{"formula": "wurtzite GaN co-doped with Zn (4.17% of cation sites) and Si (4.17% of cation sites)", "case": "stress-free, one quasi-random Ga44Zn2Si2N48 cell", "xc": "r2SCAN+rVV10", "average Z*_Born(N) for directions perpendicular to c [e]": -2.63, "average cc component of the Born effective charge tensor of N [e]": -2.76}
{"formula": "gas-phase negative ion formation via e⁻ + SnF3Br → SnF3⁻ + Br", "xc": "CCSD(T)//ωB97X-D3(BJ)", "remark": "not checked against measurements", "0 K thermochemical threshold energy [eV]": -1.07}
{"formula": "hydroxylated α-cristobalite SiO2(101) with 4.9 single silanols per nm²", "case": "reaction O-H* + Ru(EtCp)(dmpd) → O-Ru(EtCp)* + Hdmpd (first ligand exchange; dmpd = 2,4-dimethylpentadienyl), 1.63 nm² cell", "xc": "HSE06-D3(BJ)//r2SCAN+rVV10", "remark": "r2SCAN+rVV10 missed its lab check on barriers", "transition-state energy relative to the adsorbed state [eV]": 1.25, "ΔE‡ measured from the infinitely separated reactants [eV]": 0.17, "reverse reaction barrier relative to the adsorbed product state [eV]": 0.61, "maximum uphill energy along the full pathway through desorption, from any state to any later one [eV]": 2.45}
{"formula": "S substituting for Si at the coincidence interface of tetragonal MoSi2(110) with Si-terminated 3C-SiC(111)", "case": "one solute atom per 0.71 nm², matched at 4:9 surface cells, rotated by 0.1°, SiC strained by -2% and -2.3%", "xc": "RPBE", "remark": "the same calculation in r2SCAN missed its lab check; an idealized interface, with no sites tried inside the SiC; includes a transfer of charge that parted faces wouldn't have", "free-surface minus interface segregation energy per solute atom (Rice-Wang, negative = embrittling), with the solute on the SiC fracture surface [eV]": -1.50}
{"formula": "3C-Ag", "xc": "r2SCAN with spin–orbit coupling", "remark": "not checked against measurements", "spin-summed Fermi surface area [Å⁻²]": 35.9, "average carrier speed at the Fermi level [×10⁵ m/s]": 15.1, "electronic density of states at the Fermi energy, N(EF) [states/(eV atom)]": 0.259}
{"formula": "non-crystalline LaAlO3", "case": "reaction La-O + H2O → La-OH + H-O of one molecule with one La-O bond, at one 2.67 Å bond picked as typical, with the attacked La bonded to 7 O, and the leaving O to 1 Al and 3 La at angles of 100°, 102° and 103° to the bond", "xc": "r2SCAN+rVV10", "remark": "this method missed its lab check on reaction energies; a learned potential made the glass; other bonds change too; the search is unsure in glasses with a metal; the molecule falls apart with no barrier; includes a lasting rearrangement of the glass", "Gibbs energy of reaction ΔrG (25 °C, all partial pressures 1 bar) [eV]": 0.25, "Gibbs energy of reaction ΔrG (400 °C, all partial pressures 1 bar) [eV]": 0.93, "Gibbs energy of reaction ΔrG (900 °C, all partial pressures 1 bar) [eV]": 1.81}
{"formula": "gas-phase reaction CH3C(CH2)NC(CH3)NCCH2 → CH3C(CH2)NCCH2 + CH2CNH", "xc": "transition-state theory on ωB97M(2)//PBE0-D3(BJ) with Lindemann falloff", "remark": "the same calculation in ωB97M-V missed its lab check on main-group rates", "log10 of the rate constant in s⁻¹ at 300 °C in 100 Pa of N2": -7.2}
{"formula": "adlayer of atomic Si on Si-terminated C49-TiSi2(021) (axes a < c < b)", "case": "1.36 nm² cell", "xc": "rev-vdW-DF2", "remark": "lies above a mixture of thinner and denser layers in rev-vdW-DF2", "electron work function at a surface coverage of 11.1 nm⁻² [eV]": 4.83, "adsorbate Bader charge, averaged over the adlayer, at 11.1 adsorbates/nm² [e]": -0.05}
{"formula": "wurtzite ZnO with Ti on 2.08% of the cation sites and compensating vacancies on 2.08% of the cation sites", "case": "stress-free, one quasi-random Zn46TiO48 cell, uniform polarization reversal through the layered hexagonal structure", "xc": "r2SCAN+rVV10", "remark": "this method missed its lab check; real films switch at far lower fields", "theoretical intrinsic coercivity from the steepest slope of the polarization-reversal path, forward [MV/cm]": 15.2, "backward intrinsic coercive field (maximum-slope estimate from the switching path) [MV/cm]": 15.2}
{"formula": "surface reaction CH3C(CH)CH2(a) → CH3C(CH)CH(a) + H(a) on the N termination of ε-TaN(10-11)", "xc": "r2SCAN+rVV10//rev-vdW-DF2", "remark": "not checked against measurements", "reaction energy with each species adsorbed separately [eV]": -0.56}
{"formula": "gas-phase reaction W(CO)5(thf) → W(CO)4(thf) + CO", "case": "thf: tetrahydrofuran", "xc": "ωB97M-V//PBE0-D3(BJ)", "remark": "this method missed its lab check", "bond strength as the dissociation enthalpy at T = 298 K [kJ/mol]": 149.0, "Gibbs free energy change of the reaction at 298 K and 1 bar [kJ/mol]": 105, "Gibbs free energy change of the reaction at 500 K and 1 bar [kJ/mol]": 73, "Gibbs free energy change of the reaction at 700 K and 1 bar [kJ/mol]": 41}
{"formula": "the aqueous cleavage of the Si-N bond of Si(NH2)2F-NHSiH3 (a cluster model of silicon nitride) by acetic acid", "case": "3 further explicit waters, etchant at 1 mol/L, associative path", "xc": "r2SCAN-D4/SMD//B3LYP-D4", "remark": "this method missed its lab check", "relative free energy of the product complex (PC) at 25 °C, with the sum of the isolated reactants set to zero [kJ/mol]": -49.1}
{"formula": "one Au atom on a free-standing trigonal-prismatic (1H) MoSe2 monolayer lacking one Se atom in the upper face and the Se atom directly beneath it", "xc": "HSE06+rVV10 on r2SCAN+rVV10 geometries", "remark": "the same calculation in r2SCAN+rVV10 missed its lab check", "Eb at the lowest-energy site, relative to the free atom (positive = bound) [eV]": 3.18, "penetration transition-state energy vs. free atom [eV]": -0.97, "energy relative to an adatom on the pristine sheet at its deepest site [eV]": -2.30, "transition-state energy for passing through the sheet, relative to an adatom on the pristine sheet [eV]": -0.08}
{"formula": "splitting of CH2C(O)O* into co-products CH2* and CO2* on the (111) face of copper", "xc": "rev-vdW-DF2", "remark": "not checked against measurements", "reaction energy with each species adsorbed separately [eV]": 0.57}
{"formula": "O_i defect in amorphous In-Ga-Zn oxide, cation ratio In:Ga:Zn = 2:1:3", "case": "at a site where it rests at charge 0 as a peroxide ion, with O bonded to In at 2.15 Å, In at 2.27 Å, and O bonded to Zn at 1.93 Å, Zn at 2.07 Å", "xc": "HSE06", "remark": "a learned potential made the glass; not checked against measurements, and a related check on crystals missed; one site in one model", "transition level ε(0/2−) measured from the VBM [eV]": 1.49}
{"formula": "the gas-phase dissociative ionization e⁻ + Ga(NH2)3 → Ga(NH2)2⁺ + NH2 + 2 e⁻", "xc": "ωB97M-V//ωB97X-D3(BJ)", "remark": "not checked against measurements", "0 K thermochemical threshold energy [eV]": 10.40}
{"formula": "OH/H-terminated Si(100)-(2×1) (one of each per dimer, all OH on the same side of the row) after replacement of 0.8 OH per nm² by F", "case": "recoil ejection of F from the surface, kick along the outward normal to the F atom, which has 1 F-Si bond to the surface and lies 0.59 Å below the highest atom, 1.18 nm² cell at 0 K", "xc": "r2SCAN", "remark": "Bader's method divides the host's own bonds unreliably", "mean Bader charge ⟨q_Si⟩ of its bonding partners before the recoil [e]": 0.81}
{"formula": "the third intermediate in the aqueous cleavage of the Si-N bond of Si(NH2)(OH)2-N(SiH3)2 (a cluster model of silicon nitride) by OH⁻", "case": "3 further explicit waters, etchant at 1 mol/L, associative path; at this point: adduct", "xc": "B3LYP-D4/C-PCM", "d(Si–N) for the bond to the leaving group [Å]": 1.828}
{"formula": "clean W(110)", "case": "tetrakis(tert-butoxo)hafnium adsorbed on a full inhibitor layer of 3-hexyne (bound by hexyne → C6H9* + ½ H2; 3.4 per nm²), 1.48 nm² cell", "xc": "r2SCAN+rVV10", "d_min(H_molecule–H_inhibitor) [Å]": 2.08, "z(Hf, precursor) − z(top heavy atom, undisturbed layer) [Å]": 3.8, "net molecular charge in the adsorbed state (Bader partitioning) [e]": 0.01}
{"formula": "amorphous In-Zn oxide (In:Zn = 5:1)", "case": "In atom (bonded to 5 O; 3.14 Å from the defect) at an O vacancy holding one H (charge +1; as H on metal; the missing O was bonded to 3 In; nearest metals In at 2.1 Å, In at 2.3 Å, In at 2.5 Å, In at 3.1 Å and In at 3.2 Å)", "xc": "HSE06 on r2SCAN geometries", "remark": "such values missed their lab check, which had only other elements; a learned potential made the glass", "¹¹⁵In C_Q [MHz]": 235}
{"formula": "antipolar o-HfO2 (Pbca) with 12.5% Yb cation substitution compensated by 3.12% vacancies on the O sublattice", "case": "stress-free, one quasi-random Hf28Yb4O62 cell", "xc": "r2SCAN+rVV10", "remark": "not checked against measurements", "energy relative to the polar o-phase (Pca2_1) [meV per formula unit]": -5.6}
{"formula": "gaseous [Ga(tBu)3]2", "xc": "PBE0-D3(BJ)", "shortest Ga-C bond length (center to ligand) [Å]": 2.013, "upper end of the range of central Ga to ligand C distances [Å]": 2.023, "q(Ga) of the central atom, IAO [e]": 0.72, "Bader charge of the central Ga atom [e]": 1.24, "distance between the two central atoms [Å]": 5.055}
{"formula": "third intermediate in the aqueous cleavage of the Sb-O bond of Sb(OH)2-OSb(OH)2 (a cluster model of the native oxide of a III-V compound of Sb) by water", "case": "3 further explicit waters, in pure water, associative path; at this point: adduct", "xc": "ωB97M-V/SMD//B3LYP-D4", "Wiberg index of the scissile Sb–O bond to the leaving group": 0.16, "IAO-derived charge of the antimony center [e]": 1.59, "q_IAO(leaving O) [e]": -0.88}
{"formula": "clean Si0.5Ge0.5(001)-2×1, strained to the lattice of Si (−2.0%)", "case": "reaction SiH2Cl2(g) → SiHCl2* + H* (dissociative adsorption; SiHCl2 goes to the Si atom and H to the Ge atom) at the two atoms of one dimer (bare Si and bare Ge), 2.36 nm² cell", "xc": "transition-state theory on HSE06-D3(BJ)//r2SCAN+rVV10", "remark": "r2SCAN+rVV10 missed its lab check on barriers; one random arrangement of the alloy", "log10 of the rate constant in s⁻¹ from the adsorbed state at 800 °C": 9.9, "log10 of the rate constant in s⁻¹ from the adsorbed state at 1000 °C": 10.2}